Calculated properties

gaseous FeCpCl(CO)2⁻, doublet, anion of: dicarbonylchloro(cyclopentadienyl)iron by B2GP-PLYP-D3(BJ)//ωB97X-D3(BJ) (remark: spin-contaminated) -> quartet-state electronic energy with respect to the doublet state 1.03 eV
hexagonal tungsten monocarbide in P6̄m2, free-standing (0001) slab, 0.99 nm thick,, 7 atomic layers, W-terminated on both sides, T = 300 K, transport along [112̄0], projected onto atomic spheres by r2SCAN meta-GGA -> relative contribution of atomic layer 1 from the top (tungsten) to the ballistic conductance 30.8 %, relative contribution of atomic layer 2 from the top (carbon) to the ballistic conductance 3.5 %, relative contribution of atomic layer 3 from the top (tungsten) to the ballistic conductance 14.8 %, relative contribution of atomic layer 4 from the top (carbon) to the ballistic conductance 1.6 %
gaseous GaH2(NHtBu), name: (tert-butylamido)dihydridogallium by ωB97X-D3(BJ) -> Ga partial atomic charge (Hirshfeld) 0.40 e, stockholder (Hirshfeld) charge on each H atom attached solely to the central Ga -0.13 e, Hirshfeld charge on the tert-butylamido ligand -0.14 e
[NbO(NH₃)(OH)₃(H₂O)]⁰(aq), distorted octahedral, S = 0 by B3LYP-D4/C-PCM with no outer waters -> internuclear distance between the most positively charged H and the O bonded to it 0.970 angstrom, ZPE correction 269.7 kJ/mol, CN of Nb 6
a-InGaZnO (In:Ga:Zn = 3:1:1), O atom (bonded to 2 In, 1 Ga and 1 Zn; 3.46 Å from the defect) at an O vacancy (charge 0; the missing O was bonded to 2 In and 2 Zn; nearest metals In at 1.7 Å, Zn at 2.1 Å, In at 2.2 Å, Zn at 2.6 Å and Ga at 3.2 Å) by LAK on r2SCAN geometries (remark: such values missed their lab check; a learned potential made the glass) -> ¹⁷O C_Q -2.31 MHz
bare a-HfO₂, reaction Hf* + CH3OH(g) → Hf(OCH3)* + H* (on O) at a top Hf atom (originally bonded to 5 O), 1.19 nm² supercell by rev-vdW-DF2//r2SCAN+rVV10 (remark: not checked against measurements; one patch of a glass that a learned potential made) -> energy change on ligand uptake -2.18 eV
NH₃ attack on a SiF₃-OSi(OH)₃ cluster representing SiO₂ with Si–O bond rupture in aqueous medium, associative pathway, 3 additional explicit waters, etchant concentration 1 mol/L by ωB97M-V/SMD//B3LYP-D4 (remark: this method missed its lab check) -> electronic energy change on forming the reactant complex from the isolated reactants -59.9 kJ/mol, electronic energy of transition state 1 (silicon–nitrogen bond formation) referenced to the infinitely separated reactants -43.1 kJ/mol, electronic energy of INT1 (adduct) relative to the isolated reactants -97.4 kJ/mol, ΔE‡_elec (separated reactants → TS2, Si–O bond formation) -77.4 kJ/mol, ΔE_elec of INT2 (adduct) vs. separated reactants -106.8 kJ/mol, ΔEel for separated reactants → TS3 (2 H transferred) -75.9 kJ/mol
the reaction TiI4* + SiCl3* → TiI3* + SiCl3I* on Si-terminated C54-TiSi2(111) by harmonic transition-state theory on optB88-vdW//rev-vdW-DF2 (remark: the same calculation in rev-vdW-DF2 missed its lab check on barriers; close to its periodic image, so may depend on the cell's size; only an estimate, as no saddle converged; further bonds break past the saddle) -> base-10 logarithm of the per-site forward rate constant in s⁻¹ at 200 °C and unit coverages 5.2, base-10 logarithm of the per-site forward rate constant in s⁻¹ at 300 °C and unit coverages 6.4, base-10 logarithm of the per-site forward rate constant in s⁻¹ at 400 °C and unit coverages 7.3, log10 of the site-normalized backward rate constant in s⁻¹ at unit coverages, 300 °C 10.2
a-InGaZnO (In:Ga:Zn = 3:1:2), Zn atom (neighbours O at 1.86, 1.91 and 1.97 Å; nearest metal Zn at 2.72 Å; 2.33 Å from the defect) at an O vacancy (charge +2; the missing O was bonded to 1 In, 1 Ga and 2 Zn; nearest metals Zn at 2.0 Å, Zn at 2.3 Å, In at 2.6 Å, Ga at 2.6 Å and In at 3.3 Å) by HSE06 ΔSCF on r2SCAN geometries (remark: not checked against measurements; a learned potential made the glass; without the cell's charged background, about 0.2 eV higher per unit of positive charge) -> ΔEB(Zn 2p) with respect to the pristine-film Zn average 1.01 eV
dissociation of adsorbed NH₃ into adsorbed NH₂ and H on Ir(111) at an EtCp precoverage of 1.9 nm⁻², supercell area of 1.61 nm² by optB88-vdW//rev-vdW-DF2 (remark: the same calculation in rev-vdW-DF2 missed its lab check on clean surfaces' barriers; the clean surface's cell may differ in width) -> ETS(covered) − ETS(clean), both relative to the gas phase 0.25 eV
V_Si near the interface of 4H-SiC with SiO₂ on both polar c-plane faces, 1.3 Å deep in 4H-SiC from interface 2, SiO₂ on the (0001̄) C face, 4-fold C-coordinated site by HSE06 hybrid DFT (remark: one site in one model; the defect moves or rebonds away from this site) -> net spin moment, q = -2 0.00 μB, shortest distance between C atoms on opposite sides of the vacancy, charge state -2 1.59 angstrom
bare W(100) surface, one impact of a neutral 25 eV He atom, incidence: normal, impact parameters: 1.41 Å and 1.74 Å (two first-layer W atoms), slab temperature: 0 K, depth origin: topmost host atom, positive downward by r2SCAN molecular dynamics (remark: one trajectory, not a mean) -> kinetic energy carried by the projectile 12.4 fs into the trajectory 10.14 eV, kinetic energy carried by the projectile 13.4 fs into the trajectory 4.62 eV, kinetic energy carried by the projectile 21.9 fs into the trajectory 7.62 eV, kinetic energy carried by the projectile 29.8 fs into the trajectory 18.47 eV, kinetic energy carried by the projectile 34.1 fs into the trajectory 19.96 eV, kinetic energy carried by the projectile 40.3 fs into the trajectory 20.25 eV
pristine Ru(0001), Cl atom (in BCl2; bonded to B, and to Ru of the surface; one of 2 alike) of reacted BCl3 (split into BCl2 (on Ru) and Cl (on Ru)), adsorbate coverage of 0.99 per nm² by r2SCAN+rVV10 (remark: other products may be lower) -> bonded Cl–B distance 1.88 angstrom, Cl–Ru bond length to the surface 2.48 angstrom, height above the topmost non-hydrogen atom of the adsorbate-free surface 2.5 angstrom
dissociative ionization of gaseous BH(OH)₂ by electron impact to give BH(OH) + OH⁺ + 2 e⁻ by r2SCAN-D4//ωB97X-D3(BJ) (remark: not checked against measurements) -> Eth (thermochemical, 0 K) 19.13 eV
InGaZnO₄ (amorphous, low density, 4.75 g/cm³), O atom (bonded to 1 In and 2 Zn; 3.38 Å from the defect) at an O vacancy holding one H (charge -1; as H on metal; the missing O was bonded to 2 In and 1 Zn; nearest metals In at 2.1 Å, In at 2.1 Å, Zn at 2.2 Å, Zn at 2.7 Å and Zn at 3.6 Å) by r2SCAN meta-GGA (remark: not checked against measurements; a learned potential made the glass; metals trap two of the electrons, and in HSE06 such forms are almost never as stable as charge +1; without the cell's charged background, about 0.2 eV higher per unit of positive charge; with the core hole its sign may differ) -> initial-state contribution to the O 1s binding energy shift from the average over O atoms in the defect-free film -0.14 eV, initial-state oxygen 1s core-electron binding energy minus that of the same atom without the defect 0.30 eV
substitutional copper on an tantalum site in a-Ta₅₀C₂₅N₂₅, sample mean, one value per site by RPBE on r2SCAN geometries (remark: not checked against measurements; a learned potential made the glass; some hops differ from the host atom's; only 1 site gave a value; sites were chosen for an easy hop of the host's atom) -> relative activation energy for vacancy hopping vs Ta (barrier difference less binding) -0.50 eV